[r2SCAN+rVV10] SiO₂(101) surface (α-cristobalite) bearing 4.9 OH/nm² as single silanols, reaction O-H* + O-AlCl2* → (O)2AlCl* + HCl (later ligand exchange; following O-H* + AlCl3 → O-AlCl2* + HCl; the grafted Al is bonded to one O and one OH of the surface), 1.63 nm² cell (remark: this method missed its lab check on barriers; a lower path may exist): activation energy = 1.29 eV, activation energy of the reverse reaction starting from the adsorbed products = 0.03 eV, energetic span of the reaction path, desorption included (largest rise from any state to a later one) = 1.48 eV
[r2SCAN+rVV10] bare W(110), reaction Al(iBu)3 → Al(iBu)2* + iBu* (Al(iBu)3 = triisobutylaluminium), 1.48 nm² cell (remark: this method missed its lab check on barriers): ETS − EIS, with the adsorbed state as initial state (IS) = 0.07 eV, apparent barrier (transition state vs. separated reactants) = -3.03 eV
[r2SCAN+rVV10] clean TiN (100) facet, reaction [C3H7O]* + Ru(EtCp)2 → EtCp* + [C3H7O]Ru(EtCp) (Ru(EtCp)2 = bis(ethylcyclopentadienyl)ruthenium) at a full inhibitor layer of isopropanol (bound by iPrOH → C3H7O* + ½ H2; 5.0 per nm²), 1.78 nm² cell (remark: not checked against measurements; from a constrained structure, not a true saddle; its electronic state is in doubt): ETS − EIS, with the adsorbed state as initial state (IS) = 8.87 eV
[ωB97M-V//r2SCAN+rVV10 with a CCSD(T) cluster correction] mono-H-terminated Si(100)-(2×1) (one H bonded to each dimer atom), etch step (*Si)SiCl3 → *SiCl + SiCl2(g) (SiCl2 leaving; once the site has reacted with 2 HCl), 1.18 nm² cell (remark: r2SCAN+rVV10 missed its lab check on barriers): activation energy = 1.80 eV, Ea,rev (from the adsorbed products) = 0.28 eV, effective barrier including desorption, defined as the largest rise from any state to a later state = 1.89 eV
[rev-vdW-DF2//r2SCAN+rVV10] GaN(101̄0) with coadsorbed OH (one on each surface Ga) and H (one on each surface N), etch step *Ga + *NH + HCl(g) + H2O(g) → *Ga-Cl + *NH-H + H2O(g) (HCl splitting its H-Cl bond over Ga and NH, with H2O as the proton's relay), 0.99 nm² cell (remark: not checked against measurements): E(TS) − E(adsorbed reactants) = 1.61 eV, E(TS) − E(separated reactants) = 0.66 eV, reverse barrier height measured from the adsorbed product state = 0.16 eV, overall reaction barrier, taken as the greatest climb from any state to a later one on the energy profile including desorption = 1.92 eV
[HSE06-D3(BJ)//r2SCAN+rVV10 with a ωB97M-V cluster correction] Cl-passivated Ge(001)-(2×1), reaction H(g) + Cl* → HCl(g) (abstraction by a radical) at a surface Ge atom, 2.56 nm² cell (remark: r2SCAN+rVV10 missed its lab check on barriers): surface reaction barrier from the adsorbed reactant, E_act = 0.24 eV, apparent activation energy (TS relative to the separated reactants) = 0.25 eV, activation energy of the reverse reaction starting from the adsorbed products = 1.44 eV, energetic span of the reaction path, desorption included (largest rise from any state to a later one) = 0.26 eV
[HSE06-D3(BJ)//r2SCAN+rVV10] amorphous HfO2 with 6.7 OH per nm², reaction C3H9OSi* + H2O → C3H10OSi + OH* at a full inhibitor layer of (diethylamino)trimethylsilane (bound by SiMe3(NEt2) + H* → SiC3H9* + C4H11N; 2.5 per nm²), 1.19 nm² cell (remark: r2SCAN+rVV10 missed its lab check on layers' densities and losses; one patch of a glass that a learned potential made): ETS − EIS, with the adsorbed state as initial state (IS) = 0.92 eV, apparent barrier (transition state vs. separated reactants) = 0.14 eV, ΔEr for forming the adsorbed products from the non-interacting reactants = 0.07 eV, reaction energy including product desorption, relative to the separated reactants = 0.56 eV, byproduct desorption energy, E_des = 0.49 eV
[rev-vdW-DF2//r2SCAN+rVV10] amorphous Al₂O₃ surface bearing 7.2 OH groups per nm², reaction O-H* + AlMe3 → O-AlMe2* + CH4 (AlMe3 = trimethylaluminium), 1.11 nm² cell (remark: r2SCAN+rVV10 missed its lab check on barriers; a lower path may exist; includes a surface proton's move; one patch of a glass that a learned potential made; the slab has a lower form): ETS − EIS, with the adsorbed state as initial state (IS) = 0.29 eV
[rev-vdW-DF2//r2SCAN+rVV10] (2×1)-reconstructed Si₀.₅Ge₀.₅(100) surface with each dimer atom terminated by one chlorine atom, etch step Cl2(g) → Cl (on the site's neighbour Ge and the site's own Ge) + Cl (on the site's own Ge), with the surface's Ge-Ge parted (the first reaction of Cl2 near the Ge-Si back bond of (*Ge)(*Si)GeCl2; once the site has reacted with 1 Cl2), at a site with one Ge that starts bonded to Cl at 2.18, Cl at 2.27, Si at 2.44 and Ge at 2.52 Å, 1.22 nm² cell (remark: r2SCAN+rVV10 missed its lab check on barriers; another bond may react more easily; includes the strain of a crowded layer; one random arrangement of the alloy): E(TS) − E(adsorbed reactants) = 0.47 eV, E(TS) − E(separated reactants) = 0.25 eV, energy barrier for the reverse reaction = 1.94 eV, overall Ea (max. rise from any state to a later state) = 0.47 eV
[HSE06-D3(BJ)//r2SCAN+rVV10] clean GaAs(001)-β2(2×4), reaction H2O(g) → OH* + H* (dissociative adsorption) at the two atoms of one dimer (bare As and bare As), the dimer is a top one, 2.55 nm² cell (remark: r2SCAN+rVV10 missed its lab check on barriers): surface reaction barrier from the adsorbed reactant, E_act = 3.10 eV, apparent activation energy (TS relative to the separated reactants) = 2.27 eV, activation energy for the back reaction = 1.07 eV
[RPBE//r2SCAN+rVV10] β-Si3N4(0001) with 6.0 OH and 6.0 NH per nm², etch step (*N)2SiF2 + HF(g) + NH3(g) → (*N)SiF3 + *NH + NH3(g) (HF breaking the Si-N back bond, with NH3 as the proton's relay; once the site has reacted with 1 HF; the site also has a dative bond to *NH2), 1.50 nm² cell (remark: r2SCAN+rVV10 missed its lab check on barriers; a higher saddle may lie on the way; a lower adsorbed state, with the proton already passed, may exist; a lower path may exist; a proton is already shared or passed in the adsorbed state; the saddle covers only a later part of the step; the surface is metastable, as it has a lower form): E(TS) − E(adsorbed reactants) = 2.00 eV
[rev-vdW-DF2//r2SCAN+rVV10] fluorinated ZnO(101̄0) in the wurtzite structure, 11.9×10¹⁴ F/cm², ligand transfer F* + Al(C2H5)3 → C2H5* + AlF(C2H5)2, which hands C2H5 to a top Zn atom (originally bonded to 4 F and 1 O), 1.34 nm² cell (remark: r2SCAN+rVV10 missed its lab check on barriers; a higher saddle may lie on the way; a lower path may exist; a structure isn't fully relaxed; its electronic state is in doubt; the surface is metastable, as it has a lower form): forward activation barrier starting from the adsorbed reactant = 0.09 eV
[rev-vdW-DF2//r2SCAN+rVV10] clean Ge(001)-2×1, with its top layer of Bi, reaction 2 Bi (top layer) → Bi2(g) + a dimer vacancy (desorption of a group V dimer) at the two atoms of one dimer (bare Bi and bare Bi), 2.56 nm² cell (remark: not checked against measurements; for the first to leave a perfect terrace; its electronic state is in doubt; no saddle was found): activation energy = 3.47 eV
[rev-vdW-DF2//r2SCAN+rVV10] pristine Mo(110), reaction [C4H9S]* + Mo(C6H6)2 → [C4H9S]Mo(C6H6)* + C6H6 at a full inhibitor layer of butanethiol (bound by BuSH → C4H9S* + ½ H2; 5.9 per nm²), less one molecule per cell,, 1.54 nm² cell (remark: not checked against measurements; from a constrained structure, not a true saddle; its electronic state is in doubt): ETS − EIS, with the adsorbed state as initial state (IS) = 5.59 eV
[RPBE//r2SCAN+rVV10] pristine Ru(0001), reaction MoO2Br2 → MoOBr2* + O*, 1.01 nm² cell (remark: r2SCAN+rVV10 missed its lab check on barriers; a higher saddle may lie on the way; a lower path may exist; a structure isn't fully relaxed; the adsorbed molecule has a nearly broken bond): ETS − EIS, with the adsorbed state as initial state (IS) = 1.33 eV
[rev-vdW-DF2//r2SCAN+rVV10] clean Si0.75Ge0.25(001)-2×1, reaction BH3(g) → BH2* + H* (dissociative adsorption) at the two atoms of one dimer (bare Si and bare Si), 2.41 nm² cell (remark: r2SCAN+rVV10 missed its lab check on barriers; one random arrangement of the alloy): surface reaction barrier from the adsorbed reactant, E_act = 0.09 eV, apparent activation energy (TS relative to the separated reactants) = -1.85 eV, activation energy for the back reaction = 0.03 eV